Formula & Symmetry & Theory & Energy of formation [eV/atom] \\
\hline
ZnNi2GeO5 & Imma & r2SCAN+U & -1.59 \\
monoclinic AgAuO2H2 & C2, no. 5 & r2SCAN+rVV10 & -0.53 \\
monoclinic PtO7N2 & P2_1/c, no. 14 & HSE06+D3 & -0.17 \\
FeRhGa2 & I4/mmm & r2SCAN & -0.36 \\
tetragonal Fe11Zn4O20 & I4_1/a, no. 88 & r2SCAN+U & -1.69 \\
orthorhombic W2S5 & Amm2, no. 38 & r2SCAN+rVV10 & -0.61 \\
rhombohedral TiCaO2 & R-3m, no. 166 & r2SCAN+U & -2.90 \\
AlHf2O3 & P21/c & r2SCAN & -2.78 \\